r²SCAN, with independent particles predicts that Sc2NbC2N (P-3m1) has a film's extinction coefficient k at 248 nm of 2.02 and a film's refractive index n at 248 nm of 2.84.
r²SCAN with the gap of HSE06, with independent particles gives ZnBe3Se4 (P-43m) a film's extinction coefficient k at 248 nm of 0.28 and a film's refractive index n at 248 nm of 3.42.
r²SCAN with the gap of HSE06, with independent particles predicts that Bi2Ti2O7 (Ima2) has a film's extinction coefficient k at 248 nm of 1.29 and a film's refractive index n at 248 nm of 3.22.
r²SCAN, with independent particles predicts that BaIr2BeB (I4mm) has a film's extinction coefficient k at 248 nm of 1.49 and a film's refractive index n at 248 nm of 2.10.
r²SCAN+U with the gap of HSE06, with independent particles gives CuMnO3 (P-1) a film's extinction coefficient k at 248 nm of 1.48 and a film's refractive index n at 248 nm of 3.17.
r²SCAN with the gap of HSE06, with independent particles gives LiZnTiVN4 (Pc) a film's extinction coefficient k at 248 nm of 1.60 and a film's refractive index n at 248 nm of 2.76.
r²SCAN, with independent particles predicts that Mg3Ru3Al2B16 (P-62m) has a film's extinction coefficient k at 248 nm of 2.32 and a film's refractive index n at 248 nm of 2.59.
r²SCAN with the gap of HSE06, with independent particles gives Ga4OSe4 (Cm) a film's extinction coefficient k at 248 nm of 1.46 and a film's refractive index n at 248 nm of 3.09.
r²SCAN, with independent particles gives La3Ni2B2N3 (I4/mmm) a film's extinction coefficient k at 248 nm of 1.23 and a film's refractive index n at 248 nm of 2.30.
r²SCAN with the gap of HSE06, with independent particles gives chalcopyrite LiInTe2 a film's extinction coefficient k at 248 nm of 1.44 and a film's refractive index n at 248 nm of 2.61.
r²SCAN+rVV10 with the gap of HSE06, with independent particles gives half-Heusler ScPtSb a film's extinction coefficient k at 248 nm of 2.01 and a film's refractive index n at 248 nm of 2.30.
r²SCAN+rVV10, with independent particles gives La2RuN3 (Immm) a film's extinction coefficient k at 248 nm of 1.25 and a film's refractive index n at 248 nm of 2.62.
r²SCAN with the gap of HSE06, with independent particles gives MgZrN2 (R-3m) a film's extinction coefficient k at 248 nm of 1.31 and a film's refractive index n at 248 nm of 2.11.
r²SCAN+rVV10 with the gap of HSE06, with independent particles gives Li2BeSnTe4 (Pc) a film's extinction coefficient k at 248 nm of 1.72 and a film's refractive index n at 248 nm of 2.75.
r²SCAN+rVV10 with the gap of HSE06, with independent particles predicts that Pt2ZrSe4 (I41/a) has a film's extinction coefficient k at 248 nm of 2.33 and a film's refractive index n at 248 nm of 3.08.
r²SCAN with the gap of HSE06, with independent particles predicts that NaMgGeTe3 (P-31m) has a film's extinction coefficient k at 248 nm of 1.57 and a film's refractive index n at 248 nm of 2.88.